Simulation summary

When the (01-15) surface of Tb3ThC2 (R-3m) is calculated with vdW-DF3-opt2, the surface energy per unit area is 1.08 J/m2. When Al2IrO6 (P42/mnm) is calculated with r2SCAN, the formation energy is -2.13 eV/atom. We ran r2SCAN on the (10-10) surface of langasite-type CNGS (remark: with the H2O split) and found that its E_ads(H2O) on a metal or metalloid ion is -1.77 eV and its adsorption energy difference (H2O minus NH3) at a metal or metalloid cation site is -0.66 eV. When the (311) surface of Si3As4 (P-43m) is calculated with r2SCAN (remark: may be polar), the surface energy per unit area is 0.86 J/m2. When Gd3YO6 (Ia-3) is calculated with r²SCAN+rVV10, the K0 is 146 GPa. We ran r2SCAN on ZrNiGe (P-62m) and found that its shear modulus G is 84 GPa and its Young's modulus E is 214 GPa. We ran r2SCAN on Fe4Ir (I4/m) and found that its formation energy is -0.14 eV/atom. When AlAs (aluminum arsenide) (start: r²SCAN) is calculated with GW (G₀W₀@r²SCAN), the calculated bandgap energy is 2.45 eV. Measurements on it find a band gap of 2.23 eV (zincblende, 0 K). When HfNbGaC (P-3m1) is calculated with r2SCAN, the shear modulus G is 115 GPa and the Young's modulus E is 280 GPa. We ran r2SCAN on Y3Tl (P63/mmc) and found that its average energy of a set of vacancies is 1.23 eV. We ran HSE06 on Na2Pd3O4 (Immm) and found that its calculated bandgap energy is 1.97 eV. When β-iron(II) molybdate is calculated with r²SCAN+U, the mass per unit volume is 4.33 g/cm3 and the decomposition energy (negative if stable) is 19 meV per atom. In the lab, it shows a density of 4.368 g/cm³ (β (MnMoO4 type, monoclinic), X-ray density). We ran r2SCAN on Fe3InGe2 (P6/mmm) and found that its formation energy is 0.01 eV/atom. When the (0001) surface of AlGePo (R-3m) is calculated with r²SCAN+rVV10, the depth of the conduction band minimum below the vacuum level in semilocal DFT is 3.85 eV and the ionisation energy I at the semilocal level is 4.13 eV. When the (100) surface of Sc6Ga2O (Fm-3m) is calculated with r2SCAN (remark: on the Sc4O side of (100), with the saddle 0.14 eV below the gas), the dissociative adsorption barrier of gas-phase H2 (r2SCAN) is 0 eV. When BaAu2GeSe4 (I222) is calculated with r²SCAN+rVV10, the magnetization M is 0.00 μB/atom.